Simulation summary

formula, space group, system, functional, remark, result
rhombohedral CuAl, R-3m, -, PBE+D3(BJ), -, density of states within about 0.4 eV of the Fermi energy 0.327 states/eV per atom
fcc Ir, Fm-3m, "Pd substituting for Ir, 1 in 27", r²SCAN+rVV10, -, density of states within about 0.4 eV of the Fermi energy 0.931 states/eV per atom
trigonal GaIn2Te2Se, P3m1, "point defect Si(Ga), 1 in 4", DFT (r2SCAN), -, density of states within about 0.4 eV of the Fermi energy 0.362 states/eV per atom
orthorhombic titanium monoselenide (TiSe), Pnma, -, DFT (PBEsol), -, density of states within about 0.4 eV of the Fermi energy 0.616 states/eV per atom
trigonal TiZrHfN3, P3m1, under +3% of biaxial strain in the (0001) plane, DFT (PBE), -, density of states within about 0.4 eV of the Fermi energy 0.367 states/eV per atom
PbRuO3, I4/mcm, -, DFT (PBEsol), -, density of states within about 0.4 eV of the Fermi energy 0.620 states/eV per atom; spin polarization near EF -22.81 %; max. atomic spin moment ms 0.694 μB
orthorhombic WTaO4, Cmmm, "point defect Cl(O) (next to 1 Ta and 2 W), 6.25% Cl", DFT (PBE), "doubtful: the cells may differ in a second way, such as a distortion that only some of them made, so their differences needn't come from the stated change", density of states within about 0.4 eV of the Fermi energy 0.332 states/eV per atom
4Hc-tantalum diselenide, P63mc, -, rev-vdW-DF2, doubtful, density of states within about 0.4 eV of the Fermi energy 0.656 states/eV per atom